First-principles data

crystal	space group	case	functional	result	experiment
YIn3O6 (yttrium indium oxide)	R3, no. 146	-	PBEsol	computed energy gap 2.0 eV	-
intermetallic HfTa2Mn2Ga6	Pmmn, no. 59	-	PBE	lattice parameter a 5.275 Å; lattice parameter b 8.562 Å; cell length c 7.636 Å	-
Sc2AlN3 (scandium aluminum nitride)	P-3m1, no. 164	ε_[0001] = +1.2%, uniaxial	SevenNet-0 (machine-learned potential)	energy difference ΔE with respect to the unstrained lattice 1.633 meV/atom; tension-positive uniaxial stress 4.205 GPa	-
Ba2AlNbO6	Fm-3m	-	PBEsol	formation energy -3.1 eV atom⁻¹	-
In2GaPAs2	Imm2, no. 44	under biaxial strain of +1.5% in the (100) plane	r²SCAN	volume 26 A^3/atom	-
HgS	P63mc	-	PBEsol	formation energy -0.2 eV atom⁻¹	HgS (P3121): formation enthalpy = -58.2 kJ/mol (298 K, red form)
B2 TiRu	Pm-3m	-	MS2	DOS within ~0.2 eV of EF 0.237 states/eV per atom; average band velocity magnitude at EF 6.636 10⁵ m/s	-
ordered Ga0.75Al0.25Sb	P-4m2, no. 115	-	PBE	formation energy -0.2 eV atom⁻¹	-